[hybrid DFT (HSE06)] NiWZr₂ (P4/mmm, tetragonal): calculated E_g = 0.00 eV
[DFT (r2SCAN)] TiCu₂Se₃ (C2/m, monoclinic): average distance from the Ti site to its 9 nearest neighbors = 2.697 Å
[DFT-PBEsol] Rb₃Cs₂H₅ (C2/m, monoclinic): average volume per atom = 28.2 Å^3/atom
[MACE-MPA-0 (machine-learned potential)] YSi2 (P6/mmm): lowest zone-center optical phonon frequency (negative if imaginary) = 111.1 cm⁻¹
[HISS] hcp nickel (P6₃/mmc, hexagonal): lowest zone-center optical phonon frequency (negative if imaginary) = 135.6 cm⁻¹
[r²SCAN+D3(BJ)] tungsten(IV) selenide (P6₃mc, hexagonal): energy relative to the 2H phase = 5.07 meV per atom
[HISS] Sn₂Pb₂MgSe₅ (R3m, rhombohedral): average volume per atom = 26.6 Å^3/atom
[PET-OMat-S (machine-learned potential)] Zn₆CdS₇ (R3m, rhombohedral): c44 = 26.03 GPa, ν (Hill average) = 0.300, speed of sound (longitudinal, polycrystalline) = 5.095 km s⁻¹, transverse wave speed c_T in a polycrystalline solid = 2.721 km s⁻¹, elastic Debye temperature θ_D = 328.1 K
[DFT (r2SCAN)] ZrTiMo (P3m1): mean density of states in a window of roughly ±0.2 eV centred on E_F = 0.895 states/eV per atom, mean carrier speed at the Fermi energy = 2.972 10⁵ m/s, intraband plasma frequency ω_p (isotropic average) = 4.024 eV, Drude ħω_p (ab-plane component) = 2.764 eV, bare c-axis plasma frequency ω_p,c = 5.770 eV, ρ_0λ averaged over transport directions = 12.98 10⁻¹⁶ Ω m²
[DFT (r2SCAN)] SnPdPr (P6̄2m, hexagonal): net spin moment = 0.73 μB per atom
[SevenNet-0 (machine-learned potential)] HfSi₃C₄ (P4̄m2, tetragonal) (remark: doubtful: the cell is unstable against strain in DFT): bulk modulus B = 203 GPa
[TM] Sr₆As₃ICl₂ (C2/m, monoclinic) (remark: doubtful): average electron effective mass = 0.43 m₀
[DFT (r2SCAN)] VRuIrGa (F-43m), at 1.5 GPa (remark: without LO-TO splitting): highest optical phonon frequency at Γ = 241 cm⁻¹
[MACE-MPA-0 (machine-learned potential)] GaSrPO (P3m1, trigonal): c44 = 33.18 GPa, ν (Hill average) = 0.270, speed of sound (longitudinal, polycrystalline) = 4.736 km s⁻¹, transverse wave speed c_T in a polycrystalline solid = 2.659 km s⁻¹, elastic Debye temperature θ_D = 326.8 K
[BEEF-vdW] PtN₂O₂ (R3̄m, rhombohedral), +4.5% biaxial strain in the (0001) plane: strain energy = 36.00 meV per atom, average in-plane normal stress (+ tensile, − compressive) = 8.200 GPa
[DFT (r2SCAN)] TiPt2Se6 (P-3m1), at 6 GPa: mean density of states in a window of roughly ±0.2 eV centred on E_F = 0.241 states/eV per atom
[DFT (r2SCAN)] Al6N5P (P31m), +1.2% biaxial strain in the (0001) plane: out-of-plane strain normal to (0001) = -0.657 %
[MACE-MPA-0 (machine-learned potential)] ScBa₂O₃ (Immm, orthorhombic), +1.5% uniaxial strain along [001], other dimensions held: lowest zone-center optical phonon frequency (negative if imaginary) = 64.54 cm⁻¹
[DFT (r2SCAN)] Li2HfWO6 (R-3) (remark: without LO-TO splitting): highest optical phonon frequency at Γ = 903 cm⁻¹
[DFT (LDA)] tetragonal iron disilicide, -0.8% biaxial strain in the (001) plane (remark: without LO-TO splitting): highest optical phonon frequency at Γ = 560 cm⁻¹
[r²SCAN+D3(BJ)] Ca2PbBr6 (C2/m), +2.4% biaxial strain in the (001) plane: calculated E_g = 3.77 eV
[DFT-PBEsol] Zr₂O (P3̄m1, trigonal): mean density of states in a window of roughly ±0.2 eV centred on E_F = 0.329 states/eV per atom, mean carrier speed at the Fermi energy = 4.792 10⁵ m/s
[PET-OMat-S (machine-learned potential)] Ga₂AgCuSe₂Te₂ (P1, triclinic): ΔE_f = -0.36 eV atom⁻¹
[SevenNet-0 (machine-learned potential)] AgGaSe2 (C2): highest zone-center phonon frequency of the computed cell = 223.3 cm⁻¹